Computed values

* SiO$_{2}$ [P3$_{1}$21], α-quartz type, relaxed shear deformation along [$\bar{1}$2$\bar{1}$$\bar{3}$] on (01$\bar{1}$1): r²SCAN (remark: the indices depend on the axes' setting, which may be turned 180° about c from the usual one) minimum Si–O neighbour distance at the first stress maximum, over neighbours of the unstrained crystal 1.6 Å, longest Si–O separation at the first stress peak, for pairs that are neighbours in the unstrained lattice 1.66 Å
* interstitial H in amorphous In-Ga-Mg oxide (In:Ga:Mg = 1:1:1), 154-atom sample no. 6: DD-PBE0 + transition-state theory with r2SCAN prefactors (remark: a learned potential made the glass; the activation energy is too high, to judge by measurements on In-Ga-Zn oxides) trap-limited defect diffusivity at 100 °C as log10(D in cm²/s), E$_{F}$ at the CBM, trapping in charge state -1 -32.7, trap-limited defect diffusivity at 200 °C as log10(D in cm²/s), E$_{F}$ at the CBM, trapping in charge state -1 -25.9, trap-limited defect diffusivity at 300 °C as log10(D in cm²/s), E$_{F}$ at the CBM, trapping in charge state -1 -21.5, trap-limited defect diffusivity at 400 °C as log10(D in cm²/s), E$_{F}$ at the CBM, trapping in charge state -1 -18.4
* the reaction HI* → H* + I* on Rh(111) precovered with 1.9 acac per nm², 1.57 nm² cell, acac: acetylacetonate: RPBE//rev-vdW-DF2 (remark: not checked against measurements) reaction energy relative to isolated adsorbed species, without coadsorbate interactions -1.80 eV
* the aqueous cleavage of the Si-O bond of Si(C(CH3)3)(OH)2-OSiH3 (a cluster model of a low-k film or a silane's monolayer) by HF with H3O⁺, 3 further explicit waters, etchant at 1 mol/L, its parts already together, associative path: PBE0-D3(BJ)/SMD//B3LYP-D4 (remark: this method missed its lab check) G(product complex) − G(separated reactants) at 25 °C 8.8 kJ/mol
* gaseous V(NHMe)4, name: tetrakis(methylamido)vanadium: B2GP-PLYP-D3(BJ)//ωB97X-D3(BJ) (remark: not checked against measurements; spin-contaminated) vertical detachment energy of the anion 0.69 eV
* MgZnO2 (Pmc21) with Sb on 3.12% of the Zn sites (6.6×10²⁰ cm⁻³), ordered alloy, periodic array of neutral dopants, at the undoped r2SCAN lattice, site symmetry m, no spin-orbit coupling: LAK on r2SCAN geometries (remark: not checked against measurements; another form is close in energy, and other methods may prefer it) average energy of the Sb p-derived conduction-band level, referenced to the valence band maximum 4.72 eV, bottom of the Sb p level in the conduction band (above the valence band edge) 4.40 eV, top of the Sb p level in the conduction band above the valence band edge 5.12 eV, occupancy of the Sb-derived p level in the CB 0.0 %, share on Sb of the Sb p level in the conduction band 37 %
* gaseous Ir(C5Me5)(CO), name: carbonyl(pentamethylcyclopentadienyl)iridium: G0W0@ωB97X-D3(BJ)//ωB97X-D3(BJ) (remark: not checked against measurements; a ground state's spin is unsure) binding energy of occupied level 25, counted from the highest, with levels of like energy grouped 17.8 eV, binding energy of occupied level 26, counted from the highest, with levels of like energy grouped 18.1 eV, binding energy of occupied level 27, counted from the highest, with levels of like energy grouped 20.4 eV, binding energy of occupied level 28, counted from the highest, with levels of like energy grouped 23.0 eV, binding energy of occupied level 29, counted from the highest, with levels of like energy grouped 23.2 eV, binding energy of occupied level 30, counted from the highest, with levels of like energy grouped 24.6 eV
* reaction Ti(CH3)2Cp2* → Ti(CH3)2(Cp)* + (Cp)* on Si-terminated C54-TiSi2(111) precovered with 2.8 (Cp) per nm², cell cross-section 1.82 nm^2: harmonic transition-state theory on rev-vdW-DF2 (remark: this method missed its lab check on clean surfaces' barriers; may be too fast, as any rise to the separated fragments isn't counted) base-10 logarithm of the forward reaction rate constant in s⁻¹ at 200 °C -10.6, base-10 logarithm of the forward reaction rate constant in s⁻¹ at 300 °C -6.6, base-10 logarithm of the forward reaction rate constant in s⁻¹ at 400 °C -3.8, decadic logarithm of the reactive sticking coefficient at 300 °C in the absence of blocking by the layer -17.7
* Zn$_{2}$SnO$_{4}$ [P4$_{1}$22], Sn-site Pt: DD-RSH-CAM (remark: the carriers may be the host's own; a charge may not be stable) emission FWHM at 300 K for electron capture in charge state +1 0.66 eV
* surface reaction SiH$_{2}$Cl$_{2}$_ad → SiH$_{2}$Cl_ad + Cl_ad on Si-terminated NbSi$_{2}$(10$\bar{1}$2) in the presence of 16.9 coadsorbed Nb per nm², cell cross-section 1.53 nm^2: rev-vdW-DF2 (remark: this method missed its lab check on clean surfaces' barriers; the layer has a lower arrangement that the search missed; the surface itself rearranges; the layer is metastable; further bonds break past the saddle) E$_{a}$,app (from the gas-phase reactant) -3.16 eV
* Mo(C6H6)2 adsorbed on Si-terminated tetragonal MoSi2(112) precovered with 19.4 Mo per nm², 1.65 nm² cell: r2SCAN+rVV10//rev-vdW-DF2 (remark: the same calculation in rev-vdW-DF2 missed its lab check on clean surfaces; the surface itself rearranges; an adsorbed state may be short-lived; it binds differently on the clean surface) shift in adsorption energy vs. the clean surface (positive if weaker) -6.09 eV
* rutile GeO2 (P42/mnm) with H on 2.08% of the O sites (1.5×10²¹ cm⁻³), periodic array of neutral dopants, at the undoped r2SCAN lattice, no spin-orbit coupling: HSE06 on r2SCAN geometries (remark: not checked against measurements) E$_{F}$ relative to the CB edge (undoped host, equal number of excess electrons, jellium countercharge) 1.353 eV
* Ga_i near the a-HfO$_{2}$/a-In$_{3}$GaZn$_{2}$O$_{8}$ interface, 2.6 Å into the amorphous In3GaZn2O8 from interface 2, bonded to 4 O at charge +3: HISS (remark: one site in one model; shallow levels aren't counted; includes a wider rearrangement of the stack) stable charge state across the a-In$_{3}$GaZn$_{2}$O$_{8}$ band gap 3 e
* bilayer of a-Al$_{2}$O$_{3}$ on top of a-InGa$_{3}$Zn$_{2}$O$_{8}$, O atom (bonded to 3 Al at 1.77 to 1.85 Å; 3.2 Å from the defect's centre; 3.5 Å into the amorphous Al2O3 from the interface) at an O vacancy (charge +2; 1.2 Å into the amorphous Al2O3 from the interface) in a stack: r2SCAN ΔSCF on HSE06 geometries (remark: atoms' shifts narrowly missed their lab check; one small model of the interface; includes a wider rearrangement of the stack; atoms move off their sites) E$_{B}$ − ⟨E$_{B}$⟩ for O 1s (average taken inside the amorphous Al$_{2}$O$_{3}$ without the defect) 0.78 eV
* zinc-blende GaP [F-43m], Pd on Ga's site, net spin 1 μB at charge -2 and 0 μB at charge -3: r²SCAN (remark: this method missed its lab check) (2-/3-) level relative to the valence band maximum 1.69 eV, (2-/3-) level's depth below the conduction band minimum 0.16 eV
* amorphous In-Zn oxide (In:Zn = 1:2), Zn atom (bonded to 4 O; 3.33 Å from the defect) at interstitial H (charge +1; as a hydroxyl; nearest metals Zn at 2.2 Å, Zn at 2.5 Å, In at 2.6 Å, In at 2.6 Å and In at 2.8 Å): HSE06 on r2SCAN geometries (remark: such values missed their lab check; a learned potential made the glass) C_Q (e²qQ/h) of ⁶⁷Zn -8.8 MHz
* β-Ga$_{2}$O$_{3}$, Ga-site Sr, charge +1, spin 1, on the Ga site with 6 O at a mean 2.00 Å, about Cs symmetry, nucleus: Ga with 6 O at 1.93 to 2.07 Å, 2.07 Å from the atom with the most spin, mean of 2 alike: r2SCAN on HSE06 geometries (remark: a lower, rearranged state exists) C$_{Q}$(⁶⁹Ga) 13.4 MHz, Voronoi spin population of the atom -0.003 electrons
* one He atom on free-standing monolayer 1H-MoS2 with a vacancy of one Mo and three of its S neighbours (cut from the upper face), physisorbed at its equilibrium site on the upper side: r2SCAN+rVV10 (remark: the defect has reconstructed, with an atom moved to another site) total m$_{spin}$ 0.00 μB
* gaseous SnF2Cl2, name: dichlorodifluorotin: binary-encounter-Bethe (BEB) theory on G0W0 levels//ωB97X-D3(BJ) (remark: not checked against measurements) electron-impact total ionization cross section (TICS) at 200 eV 9.21 Å², electron-impact total ionization cross section (TICS) at 500 eV 5.58 Å², electron-impact total ionization cross section (TICS) at 1000 eV 3.43 Å²
* MgO [Fm-3m], Ti on Mg's site, charge +1, spin 1/2, about D4h symmetry, nucleus: Mg with 6 O at 2.08 to 2.13 Å, 3.0 Å from the atom with the most spin, mean of 4 alike: PBEsol on HSE06 geometries ²⁵Mg NQCC -0.77 MHz, Voronoi spin population of the atom 0.004 electrons
* Hf at the Σ11 (113)[1-10] symmetric tilt grain boundary in fcc Ir, substituting on the most compressed Ir site, one solute atom per 0.86 nm²: r²SCAN (remark: this method missed its lab check) E$_{seg}$ vs. substitutional solute in bulk Ir (E$_{seg}$ < 0: segregation favored) 0.07 eV
* amorphous In-Ga-Zn oxide (In:Ga:Zn = 3:1:2), O atom (bonded to 2 In and 2 Zn; to 2 In and 1 Zn without the defect; 3.80 Å from the defect) at an O vacancy (charge 0; the missing O was bonded to 2 In, 1 Ga and 1 Zn; nearest metals In at 1.7 Å, Ga at 1.8 Å, In at 2.7 Å, Zn at 2.7 Å and Ga at 3.6 Å): r²SCAN (remark: such values missed their lab check; a learned potential made the glass) C_Q (e²qQ/h) of ¹⁷O -3.30 MHz, electric field gradient asymmetry parameter 0.63
* wurtzite AlN [P6$_{3}$mc], Al-site Ge paired with the Al vacancy, charge 0, spin 1, about C1 symmetry, nucleus: Al with 4 N at 1.87 to 1.89 Å, 1.87 Å from the atom with the most spin, the higher in isotropic coupling's size of 2 such: HSE06 (remark: the isotropic part lacks core polarization) ²⁷Al principal hyperfine constant A$_{ii}$ (smallest in magnitude) -13.4 MHz, intermediate-magnitude principal value of the ²⁷Al hyperfine tensor -14.9 MHz, aluminum-27 A-tensor principal value with the largest magnitude -15.2 MHz
* Si(100)-(2×1), with one H on each dimer atom, etch step (*Si)2SiI2 + HI(g) → (*Si)SiI3 + *SiH (HI breaking the Si-Si back bond; once the site has reacted with 1 HI), 1.18 nm² cell: r2SCAN+rVV10 Si–I distance of the newly created bond at the product geometry 2.48 Å, Si–H distance of the newly created bond at the product geometry 1.49 Å
* CdTe [F-43m], N on Te's site at the Cd core of the 30° Shockley partial, Burgers vector 1/6⟨112⟩, line along ⟨110⟩, glide plane (111), core structure: glide set, unreconstructed, one defect per 18.5 Å of line: HSE06 on r2SCAN geometries (remark: the same calculation in r2SCAN missed its lab check in Si; includes the potential of a charged line, which depends on the cell) E$_{b}$ to the dislocation (q = -1, E$_{b}$ > 0 attractive) 0.73 eV
* Pb$_{2}$ZrTiO$_{6}$ [R3m], Pb-site Fe, site 3a, first coordination shell 9 × O, average site–O distance 2.77 Å: r²SCAN iron Bader net charge at a total defect charge of +3 1.67 e, iron Bader net charge at a total defect charge of +2 1.73 e, iron Bader net charge at a total defect charge of +1 1.52 e, iron Bader net charge at a total defect charge of 0 1.34 e, iron Bader net charge at a total defect charge of -1 1.06 e, iron Bader net charge at a total defect charge of -2 0.94 e
* protolysis transition state (Ga(CH$_{3}$)$_{3}$ + (CH$_{3}$)$_{3}$CNH$_{2}$ → Ga((CH$_{3}$)$_{3}$CNH)(CH$_{3}$)$_{2}$ + CH$_{4}$, gas phase), S = 0 pathway: ωB97X-D3(BJ) Ga-C distance (breaking bond) 2.26 Å, order of the breaking gallium-carbon bond from Mayer analysis 0.52, H-N distance (breaking bond) 1.34 Å, order of the breaking hydrogen-nitrogen bond from Mayer analysis 0.36, incipient Ga–N bond distance 2.00 Å, BO_Mayer(Ga–N) of the forming bond 0.63
* interstitial hydrogen close to the interface between SiO$_{2}$ and GaN(1$\bar{1}$00), amorphous SiO$_{2}$ layer, 3.3 Å away from interface 1, bonded to 1 oxygen when the charge is +1 and to 1 silicon when it is -1: HISS (remark: one site in one model; shallow levels aren't counted; its depth differs with its charge) stable charge state q at E$_{F}$ = E$_{V}$ (GaN) 1 e, lowest-energy charge state with the Fermi level at the GaN CBM -1 e
* diamond-cubic Ge [Fd-3m], Hg on Ge's site, in its lowest form at each charge: DD-r2SCAN (remark: the spin is unsure) (0/-) level relative to the valence band maximum 0.11 eV, dε(0/-1)/dP, referenced to the VBM 2 meV/GPa, linear pressure coefficient of E$_{CBM}$ − ε(0/-1) 46 meV/GPa; vs lab value: Ge (Fd-3m): defect level above the valence band 0.09 eV (for Hg, acceptor)
* HI adsorbed on the I-precovered (6.0 nm⁻²), Ni/Si-terminated NiSi(111) surface, cell cross-section 1.16 nm^2: r2SCAN+rVV10//rev-vdW-DF2 (remark: the same calculation in rev-vdW-DF2 missed its lab check on clean surfaces; an adsorbed state may be short-lived) adsorption energy ΔE$_{ads}$ (exothermic negative) -0.31 eV, shift in adsorption energy vs. the clean surface (positive if weaker) 0.10 eV
* hydroxylated hexagonal La2O3(0001), with 10.0 OH per nm², C atom (bonded to O and 2 C, and to O of the surface) of intact adsorbed acetylacetone (enol), coverage 0.83 per nm²: HSE06 ΔSCF on r2SCAN+rVV10 geometries (remark: its lab check passed, but had no case like this; one of several forms of this termination; the surface is metastable, as it has a lower form; at best metastable, as a reacted form is lower; a bond of the surface opens; a little less sure, as it converged slowly) BE(C 1s) relative to E$_{vac}$ of the surface prior to adsorption (single-line experimental calibration) 291.38 eV
* polar orthorhombic (Pca21) HfO2 with Sc on 6.25% of the cation sites and compensating vacancies on 1.56% of the O sites, (111) film at +1% biaxial strain, one quasi-random Hf30Sc2O63 cell, uniform polarization reversal with the polar and spacer layers swapping roles: HSE06 on r2SCAN+rVV10 geometries (remark: another path to the same state is lower) calculated energy band gap (at the transition state) 5.37 eV